Calculated properties

r2SCAN+rVV10 gives a C atom (in C4H13N2Sn; bonded to 3 H and N; one of 4 alike) of the adsorbed product of the step O-Sn(NMe2)3* → O-SnH(NMe2)2* + MeN=CH2 (earlier: Sn(NMe2)4 binds at O-H and loses NMe2 as HNMe2) on SiO2(101) (α-cristobalite, single SiOH: 4.9 nm⁻²) (coverage 0.61 per nm²) (remark: the product may have lower forms) a shortest C–H bond of 1.09 Å, a max. C-H bond distance of 1.10 Å, a bond distance R(C–N) of 1.47 Å and a vertical distance above the highest heavy atom of the adsorbate-free surface of 2.0 Å.

r2SCAN+rVV10 gives a C atom (bonded to 2 H, N and C; C-N 1.46 Å, C-C 1.51 Å; one of 2 alike) of intact adsorbed NEt3 on Ru(0001), with a quarter layer of O in hcp hollows (2×2) (coverage 0.99 per nm²) a shortest C–H bond of 1.09 Å, a max. C-H bond distance of 1.11 Å and a vertical distance above the highest heavy atom of the adsorbate-free surface of 2.6 Å.